Holes in IrSbS (Pca21) was studied in r2SCAN+SOC (remark: The undoped crystal's own electrons and holes change the coefficient by 10 μV/K or more up to 10¹⁸ per cm³ at 900 K, and the second set's often at heavier doping and lower temperature too. Those values hang on the gap, and on giving electrons and holes the same relaxation time. r2SCAN usually makes a gap too narrow. HSE06 gives these bands a gap of 1.79 eV), where its S (600 K, doping 1e+18 cm⁻³) equals 748 uV/K, its S (600 K, doping 1e+19 cm⁻³) equals 550 uV/K, its S (600 K, doping 1e+20 cm⁻³) equals 353 uV/K and its S (600 K, doping 1e+21 cm⁻³) equals 167 uV/K.
Holes in PtSnO4 (platinum tin oxide) (I4_1md, tetragonal) was studied in r2SCAN+SOC (remark: The undoped crystal's own electrons and holes change the coefficient by 10 μV/K or more up to 10¹⁸ per cm³ at 900 K, and the second set's often at heavier doping and lower temperature too. Those values hang on the gap, and on giving electrons and holes the same relaxation time. r2SCAN usually makes a gap too narrow. HSE06 gives these bands a gap of 2.63 eV), where its S (600 K, doping 1e+18 cm⁻³) equals 799 uV/K, its S (600 K, doping 1e+19 cm⁻³) equals 601 uV/K, its S (600 K, doping 1e+20 cm⁻³) equals 403 uV/K and its S (600 K, doping 1e+21 cm⁻³) equals 205 uV/K.
Holes in BaSn3Te4 (Cmmm) was studied in r2SCAN+SOC (remark: The undoped crystal's own electrons and holes change the coefficient by 10 μV/K or more up to 10¹⁸ per cm³ at 600 K and up to 10¹⁹ at 900 K, and the second set's often at heavier doping and lower temperature too. Those values, of which some even have their sign reversed, hang on the gap, and on giving electrons and holes the same relaxation time. r2SCAN usually makes a gap too narrow. HSE06 gives these bands a gap of 0.41 eV), where its S (600 K, doping 1e+18 cm⁻³) equals 292 uV/K, its S (600 K, doping 1e+19 cm⁻³) equals 245 uV/K, its S (600 K, doping 1e+20 cm⁻³) equals 180 uV/K and its S (600 K, doping 1e+21 cm⁻³) equals 88 uV/K.
Electrons in MgGeO3 ilmenite was studied in r2SCAN+SOC, where its S (600 K, doping 1e+18 cm⁻³) equals -452 uV/K, its S (600 K, doping 1e+19 cm⁻³) equals -259 uV/K and its S (600 K, doping 1e+20 cm⁻³) equals -97 uV/K.
Holes in Ag2 Cd1 Ge1 S4 (I-42m, tetragonal) was studied in r2SCAN+SOC (remark: The undoped crystal's own electrons and holes change the coefficient by 10 μV/K or more up to 10¹⁸ per cm³ at 900 K, and the second set's often at heavier doping and lower temperature too. Those values hang on the gap, and on giving electrons and holes the same relaxation time. r2SCAN usually makes a gap too narrow. HSE06 gives these bands a gap of 1.63 eV), where its S (600 K, doping 1e+18 cm⁻³) equals 724 uV/K, its S (600 K, doping 1e+19 cm⁻³) equals 526 uV/K, its S (600 K, doping 1e+20 cm⁻³) equals 331 uV/K and its S (600 K, doping 1e+21 cm⁻³) equals 155 uV/K.
Electrons in I6 K2 O18 Zr1 (R-3, rhombohedral) was studied in r2SCAN+SOC, where its S (600 K, doping 1e+18 cm⁻³) equals -735 uV/K, its S (600 K, doping 1e+19 cm⁻³) equals -537 uV/K, its S (600 K, doping 1e+20 cm⁻³) equals -338 uV/K and its S (600 K, doping 1e+21 cm⁻³) equals -137 uV/K.
Within HSE06+SOC, holes in X1 phase Y2SiO5 is found to have a S (600 K, doping 1e+18 cm⁻³) of 752 uV/K, a S (600 K, doping 1e+19 cm⁻³) of 554 uV/K, a S (600 K, doping 1e+20 cm⁻³) of 355 uV/K and a S (600 K, doping 1e+21 cm⁻³) of 155 uV/K.
Within HSE06+SOC, electrons in Ba1 P10 Si7 (P1, triclinic) is found to have a S (600 K, doping 1e+18 cm⁻³) of -548 uV/K, a S (600 K, doping 1e+19 cm⁻³) of -354 uV/K, a S (600 K, doping 1e+20 cm⁻³) of -187 uV/K and a S (600 K, doping 1e+21 cm⁻³) of -69 uV/K.
Within r2SCAN+SOC, electrons in Ge2 Si1 Sn1 (I-42d, tetragonal) (remark: The undoped crystal's own electrons and holes change the coefficient by 10 μV/K or more up to 10¹⁸ per cm³ at 600 K and up to 10¹⁹ at 900 K, and the second set's often at heavier doping and lower temperature too. Those values hang on the gap, and on giving electrons and holes the same relaxation time. r2SCAN usually makes a gap too narrow. HSE06 gives these bands a gap of 0.92 eV) is found to have a S (600 K, doping 1e+18 cm⁻³) of -563 uV/K, a S (600 K, doping 1e+19 cm⁻³) of -381 uV/K, a S (600 K, doping 1e+20 cm⁻³) of -199 uV/K and a S (600 K, doping 1e+21 cm⁻³) of -78 uV/K.
Within HSE06+SOC, holes in ZnGa2SiAs4 (I-42m) is found to have a S (600 K, doping 1e+18 cm⁻³) of 558 uV/K, a S (600 K, doping 1e+19 cm⁻³) of 363 uV/K, a S (600 K, doping 1e+20 cm⁻³) of 188 uV/K and a S (600 K, doping 1e+21 cm⁻³) of 75 uV/K.
Within HSE06+SOC, holes in SrCuP (P63/mmc) is found to have a S (600 K, doping 1e+18 cm⁻³) of 212 uV/K, a S (600 K, doping 1e+19 cm⁻³) of 282 uV/K and a S (600 K, doping 1e+20 cm⁻³) of 126 uV/K.
Within r2SCAN+SOC, holes in half-Heusler ScNiSb (remark: The undoped crystal's own electrons and holes change the coefficient by 10 μV/K or more up to 10¹⁹ per cm³ at 600 K and up to 10²⁰ at 900 K, and the second set's often at heavier doping and lower temperature too. Those values hang on the gap, and on giving electrons and holes the same relaxation time. HSE06 gives these bands a gap of 0.35 eV) is found to have a S (600 K, doping 1e+18 cm⁻³) of 80 uV/K, a S (600 K, doping 1e+19 cm⁻³) of 256 uV/K, a S (600 K, doping 1e+20 cm⁻³) of 217 uV/K and a S (600 K, doping 1e+21 cm⁻³) of 74 uV/K.
Holes in KNaTe (Pnma) was studied in r2SCAN+SOC, where its S (600 K, doping 1e+18 cm⁻³) equals 662 uV/K, its S (600 K, doping 1e+19 cm⁻³) equals 465 uV/K, its S (600 K, doping 1e+20 cm⁻³) equals 273 uV/K and its S (600 K, doping 1e+21 cm⁻³) equals 106 uV/K.
Electrons in YHSe (P-6m2) was studied in r2SCAN+SOC, where its S (600 K, doping 1e+18 cm⁻³) equals -441 uV/K, its S (600 K, doping 1e+19 cm⁻³) equals -250 uV/K, its S (600 K, doping 1e+20 cm⁻³) equals -121 uV/K and its S (600 K, doping 1e+21 cm⁻³) equals -92 uV/K.
Electrons in As1 La1 O2 Ti1 (Cmcm, orthorhombic) was studied in r2SCAN+SOC (remark: The undoped crystal's own electrons and holes change the coefficient by 10 μV/K or more up to 10¹⁹ per cm³ at 300 K, up to 10²⁰ at 600 K and up to 10²⁰ at 900 K, and the second set's often at heavier doping and lower temperature too. Those values hang on the overlap, and on giving electrons and holes the same relaxation time. r2SCAN can close a real gap. HSE06 gives these bands a gap of 0.04 eV), where its S (600 K, doping 1e+18 cm⁻³) equals -26 uV/K, its S (600 K, doping 1e+19 cm⁻³) equals -43 uV/K, its S (600 K, doping 1e+20 cm⁻³) equals -120 uV/K and its S (600 K, doping 1e+21 cm⁻³) equals -47 uV/K.
Within HSE06+SOC, electrons in Ca6ZrO8 (calcium zirconium oxide) (Fm-3m, cubic) is found to have a S (600 K, doping 1e+18 cm⁻³) of -650 uV/K, a S (600 K, doping 1e+19 cm⁻³) of -452 uV/K, a S (600 K, doping 1e+20 cm⁻³) of -258 uV/K and a S (600 K, doping 1e+21 cm⁻³) of -95 uV/K.